Calculated properties

Mg2GeSiN4 in I-4 was studied in WC (remark: doubtful: it includes the strain energy of another functional's geometry), where its heat of formation equals -1.11 eV per atom.
A two-dimensional (2D) nanosheet of CoSe (bilayer, 0° twist, Se at the hollow site) was studied in EV93, where its near-Fermi-level density of states (DOS, window half-width ≈ 0.2 eV) equals 0.921 states/eV per atom.